| compound | space group | theory | remark | enthalpy of mixing ΔH$_{mix}$ from the Fm$\bar{3}$m end members Cs$_{3}$Sb and Cs$_{3}$Bi [meV atom⁻¹] |
|---|---|---|---|---|
| Cs12Bi3Sb | Pm-3m | PBE | doubtful: the cell and its end members may not have kept one structure | 0.504 |